Ta3Ti2W3 [Immm, no. 71] (uniaxial strain ∥ [001]: -0.8%) was studied in DFT (PBEsol), where its average DOS within approximately ±0.2 eV of the Fermi level equals 1.092 states/eV per atom, its E_strain equals 0.693 meV atom⁻¹ and its applied uniaxial stress (σ > 0 for tension) equals -1.536 GPa.

Pd4Cd3Al [I4/mmm, no. 139] was studied in DFT (LDA), where its average DOS within approximately ±0.2 eV of the Fermi level equals 0.354 states/eV per atom.